Compound & Symmetry & System & Method & Result \\
\hline
orthorhombic BaLaAuSe$_2$S & #63 & - & r²SCAN+rVV10 shifted to the HSE06 gap & n$_∞$ 2.64; optical dielectric constant 6.99; real refractive index (589 nm) 2.90; birefringence Δn at long wavelengths 0.052; optical anisotropy Δn (589 nm) 0.078; direct absorption edge (α = 1 μm⁻¹) 2.45 eV \\
rhombohedral ordered Rb$_{0.5}$K$_{0.5}$Cl & #166 & - & r²SCAN+rVV10 & average Bader volume of Rb 28.5 Å^3; average Bader volume of K 21.6 Å^3; average Bader volume of Cl 39.6 Å^3 \\
orthorhombic Cu$_2$SnP & #59 & - & r²SCAN & CIELAB lightness L* 88; CIELAB a* -1; b* (CIELAB color) 4; CIE 1976 a,b chroma 4 \\
orthorhombic KLiMoO$_4$·H$_2$O & #61 & - & r²SCAN & E$_f$ -1.94 eV per atom \\
orthorhombic MnPd$_2$O$_6$ & #58 & - & HSE06 & computed direct gap E$_g$^dir 1.34 eV \\
triclinic NiFe$_3$V$_2$(PO$_4$)$_6$ & #1 & - & r²SCAN+U & electron density-of-states effective mass 6.7 mₑ; effective DOS N$_c$ (T = 300 K) 4.4e+20 per cm³; energy distance to the next-lowest conduction band with the same spin orientation 0.00 eV; ΔE from CBM to opposite-spin CBM 1.18 eV; hole mass 18 mₑ; m$_h$* (DOS) 9.4 mₑ \\
LaErS3 & Pnma & - & r²SCAN & electron effective mass 0.48 mₑ \\
monoclinic La$_3$Mg$_7$Ag$_4$ & #12 & - & r²SCAN & plasma energy ħω_p 2.94 eV; root mean square (RMS) electron velocity on the Fermi surface 3.38 ×10⁵ m/s; ρ$_{0λ}$ product 21.3 ×10⁻¹⁶ Ω m²; lowest Drude plasma frequency 2.33 eV; ħω_p (max) 3.54 eV; product of bulk resistivity and mean free path (ρ$_{0λ}$) along the optimal axis 15.6 ×10⁻¹⁶ Ω m² \\
monoclinic Ni$_7$Pt$_5$ & #12 & - & r²SCAN & μ_0M_s 0.57 T; spin polarization P at the Fermi energy -66 % \\
tetragonal FeRuRh$_2$ & #139 & - & r²SCAN & unscreened Drude ħω_p 3.98 eV; minimum unscreened plasma energy over polarizations 3.58 eV; lowest bulk plasmon energy 9.25 eV; plasmonic figure of merit −ε′/ε″ at 633 nm 0.55; solar energy absorption of an opaque layer 25 %; T$_{lum}$ (film thickness 10 nm) 8 % \\
Sr7Sn3N2 & Cmmm & 119Sn Mössbauer spectrum & r²SCAN & average Mössbauer isomer shift (IS) referenced to CaSnO$_3$ or SnO$_2$ 1.97 mm/s \\
tetragonal LaZn$_4$ & #139 & - & r²SCAN & CIELAB lightness L* 81; CIELAB a* 2; b* (CIELAB color) 0.00; CIE 1976 a,b chroma 2 \\
monoclinic Sr$_5$Zn$_2$Bi$_5$ & #12 & - & r²SCAN+rVV10 & plasma energy ħω_p 1.84 eV; root mean square (RMS) electron velocity on the Fermi surface 3.88 ×10⁵ m/s; ρ$_{0λ}$ product 60.8 ×10⁻¹⁶ Ω m²; lowest Drude plasma frequency 0.74 eV; ħω_p (max) 2.34 eV; product of bulk resistivity and mean free path (ρ$_{0λ}$) along the optimal axis 35.8 ×10⁻¹⁶ Ω m² \\
hexagonal TiPdGe & #189 & - & r²SCAN & Im ε$_{inter}$ at ħω = 0.5 eV 66; Im ε$_{inter}$ at ħω = 0.75 eV 44; Im ε$_{inter}$ at ħω = 1 eV 31; Im ε$_{inter}$ at ħω = 1.25 eV 29; Im ε$_{inter}$ at ħω = 1.5 eV 31; Im ε$_{inter}$ at ħω = 2 eV 17 \\
orthorhombic Ca$_4$InSnP$_2$ & #38 & - & r²SCAN+rVV10 & small-sphere absorption in water over the 400–700 nm range 19 μm²/μm³; small-sphere absorption in water over the 700–1350 nm range 8.6 μm²/μm³ \\
monoclinic Pt$_8$GeSi$_2$ & #12 & - & r²SCAN & mean atomic volume 16.2 Å³ per atom \\